At the r²SCAN-D4//ωB97X-D3(BJ) level, gaseous ReO(OMe) (name: methoxooxorhenium) (remark: the singlet is spin-contaminated, so the true gap is probably about twice this) shows an electronic energy of the singlet relative to the triplet of 0.14 eV.
At the ωB97M-V//ωB97X-D3(BJ) level, gaseous TaOBr (name: bromooxotantalum) (remark: the singlet is spin-contaminated, so the true gap may differ much; a ground state's spin is unsure) shows an electronic energy of the singlet relative to the triplet of -0.04 eV.
According to PBE0-D3(BJ)//ωB97X-D3(BJ), gaseous TaMe2⁺ (triplet, cation of: dimethyltantalum) (remark: the singlet is spin-contaminated, so the true gap is probably about twice this) has an electronic energy of the singlet relative to the triplet of 0.17 eV.
According to B2GP-PLYP-D3(BJ)//ωB97X-D3(BJ), gaseous Rh(N2)⁺ (triplet, cation of: (dinitrogen)rhodium) (remark: the singlet is spin-contaminated, so the true gap is probably about twice this) has an electronic energy of the singlet relative to the triplet of 0.44 eV.
At the PBE0-D3(BJ)//ωB97X-D3(BJ) level, gaseous Nb(OH)2⁺ (triplet, cation of: dihydroxoniobium) (remark: the singlet is spin-contaminated, so the true gap is probably about twice this) shows an electronic energy of the singlet relative to the triplet of 0.28 eV.
According to B2GP-PLYP-D3(BJ)//ωB97X-D3(BJ), gaseous Zr(NH2)⁺ (triplet, cation of: amidozirconium) (remark: the singlet is spin-contaminated, so the true gap is probably about twice this) has an electronic energy of the singlet relative to the triplet of 0.22 eV.
At the r²SCAN-D4//ωB97X-D3(BJ) level, gaseous TiEt⁻ (triplet, anion of: ethyltitanium) (remark: the singlet is spin-contaminated, so the true gap is probably about twice this) shows an electronic energy of the singlet relative to the triplet of 0.49 eV.
At the r²SCAN-D4//ωB97X-D3(BJ) level, gaseous Hf(O)H⁺ (triplet, rearranged, cation of: hydridooxohafnium) shows an electronic energy of the singlet relative to the triplet of 0.21 eV.